formula & symmetry & case & method & remark & result \\
\hline
the gas-phase reaction Si(OtBu)4 + HF → SiF(OtBu)3 + tBuOH & - & - & ωB97M-V//PBE0-D3(BJ) & not checked against measurements & reaction enthalpy at 298 K -30.1 kJ/mol; Gibbs energy of reaction at 298 K and 1 bar -49 kJ/mol; Gibbs energy of reaction at 500 K and 1 bar -64 kJ/mol; Gibbs energy of reaction at 700 K and 1 bar -79 kJ/mol \\
isolated slab with 2 metal-atom layers built from bulk P21/c HfO$_2$ in the (001) orientation & - & no adsorbates & r2SCAN+rVV10 & not checked against measurements; it may have no barrier to the lower form; only metastable & effective coordination number in cation layer 1 (counted from the face with the higher vacuum level) 5.0; effective coordination number in cation layer 2 (counted from the face with the higher vacuum level) 4.8 \\
amorphous indium gallium zinc oxide with an atomic ratio of In:Ga:Zn = 2:1:1 & - & O atom (bonded to 2 In, 1 Ga and 1 Zn at 1.83 to 2.31 Å), undefected host, quenched structure no. 3 & LAK on r2SCAN geometries & such values missed their lab check; a learned potential made the glass & quadrupole coupling C_Q of ¹⁷O 2.95 MHz \\
gaseous pentaethoxotantalum (Ta(OEt)5) & - & Ta atom (bonded to 5 O), free molecule & PBEsol ΔSCF on r2SCAN+rVV10 geometries & its lab check passed, but lacked some of these elements; less sure for a transition metal in a compound & core-level Ta 4f7/2 binding-energy shift (relative to Ta bonded to 5 Cl in gaseous TaCl5) -2.63 eV \\
electron-induced heterolytic cleavage CH$_2$OH → HCHO⁺ + H⁻ in the gas phase & - & parent molecule: hydroxymethyl radical & PBE0-D3(BJ)//ωB97X-D3(BJ) & not checked against measurements & thermochemical threshold energy at 0 K 11.44 eV \\
reaction Rh(C2H4)2Cp(g) + 9 HCOOH(g) → Rh(s) + 18 CO(g) + 31/2 H2(g) & - & - & RPBE//rev-vdW-DF2 & this method missed its lab check, putting depositions too far uphill & electronic reaction energy 18.35 eV; reaction free energy with each gas at 1 bar (200 °C) -0.99 eV; reaction free energy with each gas at 1 bar (300 °C) -4.20 eV; reaction free energy with each gas at 1 bar (400 °C) -7.43 eV \\
CH$_2$NH$_2$(ads) → CH$_2$NH(ads) + H(ads) on the Ru(10$\bar{1}$1) surface & - & - & r2SCAN+rVV10//rev-vdW-DF2 & the same calculation in rev-vdW-DF2 missed its lab check & activation barrier from the adsorbed reactant 0.81 eV \\
aqueous-phase Si–N bond cleavage by H2O in the silicon nitride model cluster Si(OH)$_3$-NHSiH$_3$ & - & microsolvated by 3 additional waters, in pure water, associative channel & ωB97M-V/C-PCM//B3LYP-D4 & this method missed its lab check; the change with temperature is unreliable; ωB97M-V's Si-N barriers are far below those from measured etch rates & log10 of the Eyring rate per bond in s⁻¹ (80 °C, in pure water) -1.7; log10 of the Eyring rate per bond in s⁻¹ (160 °C, in pure water) -0.7 \\
amorphous InGaZnO$_4$ & - & Zn atom (with a share of the trapped electrons; neighbours O at 1.97, 2.01 and 2.14 Å; nearest metal Ga at 2.49 Å; 1.62 Å from the defect) at an O vacancy holding one H (charge -1; as H on metal; the missing O was bonded to 2 Ga and 1 Zn; nearest metals Ga at 1.6 Å, Zn at 1.6 Å, Ga at 1.9 Å, Zn at 3.6 Å and Ga at 3.8 Å) & r2SCAN & such values missed their lab check; a learned potential made the glass; metals trap two of the electrons, and in HSE06 such forms are almost never as stable as charge +1; includes a lasting rearrangement of the glass & quadrupole coupling C_Q of ⁶⁷Zn 25.0 MHz; field-gradient asymmetry η 0.61 \\
CH$_2$CCHCHCHCHCHCH(ads) → CHCHCHCHCHCHCCH(ads) + H(ads) on Al-terminated θ-phase CuAl$_2$(001) & - & - & rev-vdW-DF2 & this method missed its lab check & activation barrier from the adsorbed reactant 1.78 eV \\
clean (110) facet of Mo & - & bis(ethylcyclopentadienyl)ruthenium adsorbed on a full inhibitor layer of trimethoxy(propyl)silane (bound by Si(nPr)(OMe)3 → SiC5H13O2* + CH2O* + ½ H2; 2.0 per nm²), less one molecule per cell,, 1.54 nm² supercell & rev-vdW-DF2//r2SCAN+rVV10 & not checked against measurements & molecular adsorption energy (negative if bound) -1.50 eV \\
substitutional Sc at the Si site 0.3 Å below the Ni/Si-terminated NiSi(111) surface & - & crystal axes b, a, c in order of increasing length & BEEF-vdW on rescaled rev-vdW-DF2 geometries & the same calculation in rev-vdW-DF2 missed its lab check on pure metals & substitution energy (Sc taken from solid Sc, Si returned to solid Si) -1.08 eV; segregation energy (from the like site 4.9 Å deep, negative if this site is favored) -1.05 eV \\
vapor-phase HI addition to WO$_2$Cl$_2$ producing WO(OH)Cl$_2$I & - & - & ωB97M-V//ωB97X-D3(BJ) & not checked against measurements; part of the path wasn't followed, so the barrier may be higher & activation enthalpy at 298 K (from separated reactants, singlet path) 47.8 kJ/mol \\
substitutional Cl at the O site in a-InGaZnO with In:Ga:Zn = 1:4:1 & - & E$_F$ at the CB minimum, chemical potentials set to half the Cl$_2$ and O$_2$ energies, oxygen site previously 1.82 Å from Ga, 1.96 Å from Zn and 2.08 Å from In & HSE06 (relaxed in HSE06) & a learned potential made the glass; not checked against measurements; one site in one model & formation energy (charge +1) 2.22 eV \\
amorphous SiO2 with one OH group to six Si (modelled as Si36O75H6) & - & reaction Si-OH + H2 → Si-H + H2O of one molecule with one Si-OH bond, at one 1.61 Å bond picked as typical, with the attacked Si bonded to 4 O, and the leaving O to 1 H and 1 Si at an angle of 127° to the bond & transition-state theory on r2SCAN+rVV10 & not checked against measurements; the glass is a bond-switching model; no tunnelling or back reaction & log10 of the prefactor in s⁻¹ (including the zero-point term, 900 °C) 9.0 \\
atomic N adsorbed on chlorinated rutile TiO2(110), with 2.6 terminal Cl and 2.6 bridging Cl per nm² & - & adsorbate loading of 0.87 per nm² & r2SCAN+rVV10 & at best metastable, as a reacted form is lower in r2SCAN+rVV10; a bond of the surface opens & shortest bond from adsorbate N to surface Ti 1.87 Å; shortest bond from adsorbate N to surface O 1.22 Å \\
Q³ α-cristobalite SiO$_2$(101) surface (4.9 SiOH nm⁻²) & - & band of the rock of CH3 bonded to N (mixed with the antisymmetric deformation of CH3 bonded to N; the highest in wavenumber of 3 such; 2 modes per cell) at the reacting site before the step O-Hf(C5H5)(NMe2)2* → O-HfH(C5H5)(NMe2)* + MeN=CH2 (earlier: HfCp(NMe2)3 binds at O-H and loses NMe2 as HNMe2), cell area 1.6 nm² & rev-vdW-DF2 & such values missed their lab check in r2SCAN+rVV10 & harmonic wavenumber (intensity-weighted mean) 1239 cm-1 \\
CH$_3$C(C)CH* → CH$_3$CC* + CH* on Al/Sc-terminated Al$_3$Sc(111) & - & - & r2SCAN+rVV10//rev-vdW-DF2 & the same calculation in rev-vdW-DF2 missed its lab check & activation barrier from the adsorbed reactant 1.33 eV \\
Zr3Rh5 & Cmcm & r2SCAN structure, axes b < c < a & PBEsol & - & ballistic conductance per area (across the (001) plane) 0.272 ×10¹⁵ S/m²; ballistic conductance per area (across the (100) plane) 0.309 ×10¹⁵ S/m²; ballistic conductance per area (across the (010) plane) 0.285 ×10¹⁵ S/m²; ballistic conductance per area (across the (110) plane) 0.300 ×10¹⁵ S/m²; ballistic conductance per area (across the (101) plane) 0.308 ×10¹⁵ S/m²; ballistic conductance per area (across the (011) plane) 0.284 ×10¹⁵ S/m² \\
Si-N cleavage reaction in silicon nitride wet etching by aqueous OH⁻ (model cluster Si(NH$_2$)(OH)$_2$-NHSiH$_3$) & - & explicit solvation by 3 further H2O, 1 mol dm⁻³ etchant, by an associative mechanism & PBE0-D3(BJ)/SMD//B3LYP-D4 & this method missed its lab check; probably overstates the barrier, as another protonated group would leave first; ωB97M-V's Si-N barriers are far below those from measured etch rates & Gibbs energy barrier at 25 °C (largest rise from the reactants or any minimum reached first) 50.5 kJ/mol; log10 of the Eyring rate per bond in s⁻¹ (25 °C, 1 mol/L of etchant) 4.0 \\
B$_6$Os$_8$Y$_3$ & Fmmm & r2SCAN-relaxed structure, a < b < c & LAK + Boltzmann transport with a constant mean free path & the same calculation in r2SCAN missed its lab check & ordinary weak-field Hall coefficient at 295 K (negative if electron-like) (field along a) 3.71 ×10⁻¹⁰ m³/C; ordinary weak-field Hall coefficient at 295 K (negative if electron-like) (field along b) 6.72 ×10⁻¹⁰ m³/C; ordinary weak-field Hall coefficient at 295 K (negative if electron-like) (field along c) -2.55 ×10⁻¹⁰ m³/C; ordinary weak-field Hall coefficient at 295 K (negative if electron-like) (averaged over directions) 2.63 ×10⁻¹⁰ m³/C \\
amorphous indium gallium zinc oxide with an atomic ratio of In:Ga:Zn = 2:1:2 & - & O atom (bonded to 1 In, 1 Ga and 2 Zn at 1.88 to 2.16 Å), undefected host, quenched structure no. 4 & r2SCAN & such values missed their lab check; a learned potential made the glass & quadrupole coupling C_Q of ¹⁷O 1.87 MHz; field-gradient asymmetry η 0.83 \\
layered hexagonal (held flat) AlN with Sc on 16.7% of the cation sites, with the dopants confined to every second basal plane & - & stress-free, Al40Sc8N48 cell & r2SCAN+rVV10 & - & effective coordination number of Al 4.6; mean bond length of Al 1.966 Å; effective coordination number of Sc 4.9; mean bond length of Sc 2.075 Å; effective coordination number of N 4.6; mean bond length of N 1.981 Å \\
iron & Im$\bar{3}$m & H interstitial migration, FM state, at the energy maximum along the 3D migration path, H 5-fold coordinated to Fe & RPBE & rough, from a coarse k-mesh & relaxation volume 4.2 Å³ \\